Simulation summary

Compound, Space group, Theory, Result
LaAuZn2Ge, "Fmm2, orthorhombic", DFT-HSE06, density of electronic states g(E) within roughly 0.4 eV on either side of the Fermi level 0.318 states/eV per atom
La2LuY3Bi6, "C2/m, monoclinic", HISS, density of electronic states g(E) within roughly 0.4 eV on either side of the Fermi level 0.086 states/eV per atom; excess enthalpy over a mechanical mixture of R-3m LaYBi2 and R-3m LuYBi2 10.23 meV atom⁻¹
LaCr2Ge2C, P4/mmm, DFT-PBEsol, density of electronic states g(E) within roughly 0.4 eV on either side of the Fermi level 0.716 states/eV per atom; degree of spin polarisation around EF 3.02 %; largest local magnetic moment (spin contribution) 0.537 μB
Fe2CoNiPd4P4, I-42m, LDA (VWN), density of electronic states g(E) within roughly 0.4 eV on either side of the Fermi level 0.396 states/eV per atom